Calculated properties

## fluorinated monoclinic HfO2(-111), with 18.3 F per nm², C atom (bonded to 3 H and C; C-C 1.53 Å; one of 3 alike) of intact adsorbed Hf(NEtMe)4, coverage 0.76 per nm²
r2SCAN on r2SCAN+rVV10 geometries results
remark: the surface is metastable, as it has a lower form; a bond of the surface opens
ground-state Bader charge of C: 0.06 e
Bader charge of C with the core hole (hole charge included): -1.09 e
Bader electrons gained by the adsorbate upon core-hole creation (overestimates the charge transfer): 0.07
initial-state ΔBE(C 1s) range across like atoms (max − min): 0.36 eV

## (101) surface of α-cristobalite SiO$_2$ with 4.9 Q³ silanols/nm², band of the antisymmetric C-H stretch of CH2 bonded to two C (2 modes per cell) at the reacting site after the step O-H* + Ir(MeCp)(chd) → O-Ir(chd)* + MeCpH (chd = 1,3-cyclohexadiene), slab model with a cell area of 1.6 nm²
rev-vdW-DF2 results
remark: the product may have lower forms
average bond length for the stretching mode: 1.102 Å

## β-Si$_3$N$_4$(0001) with 6.0 NH$_2$/nm² and 6.0 NH/nm², band of the symmetric N-H stretch of hydrogen-bonded NH2 bonded to Hf and Si (one mode per cell) at the reacting site before the step N-HfCl3* + N2H4 → N-HfCl2(NHNH2)* + HCl (earlier: HfCl4 binds at N-H and loses Cl as HCl), slab model with a cell area of 1.5 nm²
r2SCAN+rVV10 results
average bond length for the stretching mode: 1.021 Å
Cartesian IFC between the bonded atoms in the bond direction: 38.2 eV/Å²
hydrogen-bonded H···Cl separation: 2.29 Å

## interstitial O near the a-HfO$_2$/a-In$_3$GaZn$_2$O$_8$ interface, located 4.3 Å from interface 2 within a-In$_3$GaZn$_2$O$_8$, at q = +2 bonded to 1 In + 2 O, at q = -2 bonded to 3 In + 1 Zn
HISS results
remark: one site in one model; a metastable level in HSE06; includes a wider rearrangement of the stack; not converged with the cell's size; the same calculation in HSE06 missed its lab check
trap energy E$_T$ − E$_V$ for the -1/-2 transition, with respect to the a-In$_3$GaZn$_2$O$_8$ valence band: 1.29 eV

## m-ZrO$_2$ ($\bar{1}$11) slab in vacuum (P21/c, 6 cation layers), with 2 H2O taken up on each face, doped with 1 La for Zr and 1 interstitial H per 44 Å² cell, dopants in the second cation layer
PBEsol on r2SCAN+rVV10 geometries results
remark: the same calculation in r2SCAN+rVV10 missed its lab check
segregation energy E$_{seg}$ relative to the centre of the film (negative if favourable): -0.157 eV per La

## rhombohedral BaTiO$_3$, Er$_{Ba}$ center, Δμ$_i$ = 0 for all elements, relative to the elemental phases
rev-vdW-DF2 with HSE06 band edges results
remark: the guest's 4f shell is frozen; not checked against measurements
formation energy for E$_F$ in the middle of the band gap: -0.99 eV
favored charge state for the Fermi level at the gap center: 1 e

## beta-Ga2O3 (space group C2/m), N on O's site next to a vacancy of O, on the O site with 4 Ga neighbours at a mean 2.01 Å and the O site with 3 Ga neighbours at a mean 1.87 Å, net spin 1 μB at charge +2 and 0 μB at charge +1, in a metastable form at charge +1
DFT-r2SCAN results
offset ΔQ of the potential energy curve minima for charge states +2 and +1: 2.08 amu^½ Å
largest shift in atomic position between the relaxed +2 and +1 charge states: 0.21 Å

## O(2×1)/W(110) with threefold-hollow adsorption at θ_O = 0.5, surface W atom (bonded to O and 10 W, and to C of the adsorbate; 1.1 Å below the adsorbate-free surface's top heavy atom) beside reacted HCOOH (split into CH2O (on W) and O (on W)), areal coverage of 0.88 per square nanometer
PBEsol ΔSCF on r2SCAN+rVV10 geometries results
remark: its lab check passed, but had no case like this; other products may be lower
W 4f7/2 binding energy (referenced to the Fermi level, calibrated to one measured line): 31.30 eV
ΔBE(W 4f7/2) vs. the substrate peak: -0.09 eV

## product complex of the gas-phase protolysis Rh(acac)(cod) + HN(CH3)2 → Rh(N(CH3)2)(cod) + Hacac, singlet; Hacac: acetylacetone (enol), acac: acetylacetonate, cod: 1,5-cyclooctadiene
ωB97X-D3(BJ) results
r(Rh–O) of the scissile bond: 2.20 Å
MBO of the Rh–O bond that breaks in the reaction: 0.15
r(H–N) of the scissile bond: 4.05 Å
MBO of the H–N bond that breaks in the reaction: 0.00
Rh-N bond distance (bond that forms during the reaction): 2.02 Å
MBO of the Rh–N bond that forms in the reaction: 0.58

## zincblende GaAs, Vac$_{As}$-Zn$_{Ga}$ associate, lowest-energy configuration for each charge state
DFT-HSE06 results
ΔE$_f$ (q = +2, E$_F$ = E$_{VBM}$) at a hydrostatic volume change ΔV/V$_0$ = -1.5%: 138 meV
ΔE$_f$ (q = +2, E$_F$ = E$_{VBM}$) at a hydrostatic volume change ΔV/V$_0$ = +1.5%: -142 meV
ΔE$_f$ at -2% biaxial strain in the (001) plane, lowest-energy defect orientation, q = +2, E$_F$ = E$_{VBM}$: 333 meV
ΔE$_f$ at +2% biaxial strain in the (001) plane, lowest-energy defect orientation, q = +2, E$_F$ = E$_{VBM}$: 24 meV
change in defect formation energy at -1% strain under uniaxial stress along [110] for charge state +2, most favorable orientation, Fermi level at the VBM: 156 meV
change in defect formation energy at +1% strain under uniaxial stress along [110] for charge state +2, most favorable orientation, Fermi level at the VBM: 0 meV

## amorphous Al$_2$O$_3$ (7.2 F nm⁻²), ligand transfer F* + AlCl3 → Cl* + AlFCl2, which hands Cl to a top Al atom (originally bonded to 2 O and 2 F), in-plane supercell area: 1.11 nm2
RPBE//r2SCAN+rVV10 results
remark: not checked against measurements; one patch of a glass that a learned potential made; the surface is metastable, as it has a lower form
E$_{ads}$ of the reactant prior to reaction (more negative = stronger binding): -0.92 eV
reaction energy ΔE = E(separated products) − E(separated reactants): 0.07 eV
ΔE$_{rxn}$ (separated reactants → adsorbed products, before desorption): -0.79 eV
desorption energy of the product molecule: 0.86 eV

## amorphous In-Zn oxide (In:Zn = 2:1), In atom (bonded to 5 O at 2.05 to 2.19 Å), defect-free, quenched sample 7
r2SCAN with semicore states results
remark: such values missed their lab check, which had only other elements; a learned potential made the glass; the sign means little, as η is near 1
¹¹⁵In C_Q: 217 MHz

## a shorted capacitor of polar (Pca21) HfO2 (111) between Ru(0001) electrodes, 6 cation planes thick, hcp Ru strained to fit the film, abrupt single-domain model, polarization counted from cubic fluorite, with 1/2 O removed and 1/2 F added for each outermost cation at its top interface, polarized away from the top interface
RPBE on r2SCAN+rVV10 geometries results
remark: not checked against measurements
electric field in the film perpendicular to the interfaces (positive in the polarisation direction): 3.1 MV/cm

## a-InGaZnO$_4$ (6.9 OH/nm²), C atom (in C7H11NZr; bonded to H, 2 C and Zr; one of 5 alike) of the adsorbed product of the step O-H* + O-Zr(C5H5)(NMe2)2* → (O)2Zr(C5H5)(NMe2)* + HNMe2 (earlier: ZrCp(NMe2)3 binds at O-H and loses NMe2 as HNMe2), areal coverage of 0.86 per square nanometer
HSE06 ΔSCF on r2SCAN+rVV10 geometries results
remark: not checked against measurements; one small patch, and a learned potential made the glass; the surface is metastable, as it has a lower form; the product may have lower forms
C 1s binding energy shift with respect to C bonded to H, 2 C and Zr in the free CpZr(NMe2)3 molecule: 0.17 eV

## antipolar Pbca phase of ZrO$_2$ with Mg substituted on 6.25% of the cation sites and 3.12% of the O sites vacant for charge compensation, lattice-matched to the polar phase's (111) plane under 0% biaxial strain, own minimum-energy orientation, cation disorder from a single Zr$_{30}$Mg$_2$O$_{62}$ SQS
r2SCAN+rVV10 results
remark: not checked against measurements
energy relative to the polar o-phase (Pca2_1) film: -6.6 meV per formula unit

## amorphous In-Ga oxide (In:Ga = 1:5), Ga atom (bonded to 4 O; 3.68 Å from the defect) at an O vacancy (charge 0; the missing O was bonded to 3 Ga; nearest metals Ga at 1.4 Å, Ga at 1.8 Å, Ga at 2.2 Å, Ga at 3.4 Å and Ga at 3.4 Å)
LAK on r2SCAN geometries results
remark: such values missed their lab check; a learned potential made the glass
NQCC C_Q for Ga-71: 11.1 MHz